Calculated properties

H-passivated Ge(111) surface with one H per top-layer Ge, ordered monolayer of the alkyne C20H38 (Ge-H* + R-C≡CH → Ge-CH=CHR*, R = octadecyl) by BEEF-vdW on rev-vdW-DF2 geometries (remark: not checked against measurements; a small difference, which magnifies errors) => reaction energy per added molecule (on going from 3.61 to 4.81 per nm², negative if favourable) -3.0 eV
Ta (elemental tantalum) [#136], S–vacancy complex, lowest-energy Ta site, thermal-equilibrium vacancies, p(H₂S) = p(H₂) = 1 bar, no compound formed by RPBE on rescaled r²SCAN geometries (remark: not checked against measurements) => log10 of the solubility in S atoms per host atom (100 °C) -2.9, log10 of the solubility in S atoms per host atom (400 °C) -3.0, log10 of the solubility in S atoms per host atom (800 °C) -2.9
non-centrosymmetric orthorhombic Pca21 Hf₀.₅Zr₀.₅O₂ with S on 1.56% of the anion positions, zero external stress, one special quasi-random Hf₁₆Zr₁₆O₆₃S cell, domain-wall-free switching with interchange of the spacer and polar layers by LDA (remark: not checked against measurements) => energy of the reversed state relative to the start, with the dopants left in place 26.0 meV per formula unit, spontaneous polarization (half the charge switched along c) 56.4 μC/cm²
monoclinic zirconium(IV) oxide, Ir dopant on a Zr site (Ir_Zr), charge +1, spin 1, about C1 symmetry, nucleus: Ir with 6 O at 1.85 to 2.05 Å, part of the defect and with the most spin by PBEsol on HSE06 geometries (remark: transition-metal guests' couplings missed their lab check; the ground state is unsure; the orbital term is left out, and may be large; the isotropic part lacks core polarization) => axial ¹⁹³Ir hyperfine coupling b (A∥ = a + 2b) 10.7 MHz